[DFT-r2SCAN] BaPd(SO4)2 in C2/m: elastic tensor component C46 = -9.7 GPa
[DFT-r2SCAN] K2NaAlO3 in Cmme: hole mass along the a-axis = 3.2 m0, hole effective mass along the b axis = 3.4 m0, hole eff. mass (c direction) = 4.2 m0